Simulation summary

crystal; case; method; ε_inf specified in the AMSET settings
half-Heusler TaCoSn; temperature: 900, bands: hse06, carriers: holes, doping: 19; perturbation theory (r2SCAN); 19.4